Computed values

Task: estimate the SevenNet-0 (machine-learned potential) result for Ga6AlCN6 [No. 20] (large pair separation).
Answer: pairwise interaction energy ΔE_int (positive = repulsive) 0.098 eV

Task: estimate the DFT (LDA) result for the (010) face of Sc4NS [No. 12] (thickness t = 10.0 Å).
Answer: E_vac − EF 3.13 eV

Q: What does PET-OMat-S (machine-learned potential) give for Mo3Cr4 [I4/mmm]?
A: The lowest q = 0 optical phonon frequency ν_opt (minus sign if imaginary) is 84.29 1/cm.

Q: What does r²SCAN+SOC give for the (110) surface of Hf3RuPd2 [P4/mmm] (6.8 Å film) (remark: doubtful: it includes the strain energy of another functional's geometry)?
A: The E_surf is 1.75 J m-2.

Task: estimate the AM05 result for neutral interstitial carbon in Ba8SrPt4 [No. 2] (26 atoms/cell).
Answer: mean density of states in a window of roughly ±0.4 eV centred on EF 0.589 states/eV per atom

Q: What does r²SCAN+D3(BJ) give for the (11-20) surface of Rb2LiRhH6 [P-3m1] (8.9 Å film)?
A: The E_surf is 0.48 J m-2.

Task: estimate the MACE-MPA-0 (machine-learned potential) result for lanthanum at the zirconium position in Sr2ZrPbO6 [No. 14] (sublattice concentration 1/4).
Answer: substitution energy E_sub 2.49 eV

Q: What does MACE-MPA-0 (machine-learned potential) give for Mn12SiGe3 [No. 221]?
A: The atomic volume is 11.7 Å^3/atom.